Compound & Space group & Method & Volume [Å³/atom] \\
\hline
Al$_{16}$Zn$_{16}$O$_{15}$N$_{16}$Se & Cm, No. 8 & r2SCANh & 11.2 \\